Calculated properties

## BiRb3, (110) surface slab, about 10 Å thick, with K for the outermost Rb
PBEsol+D3(BJ) results
density of states within about 0.2 eV of the Fermi level: 0.698 states/eV per atom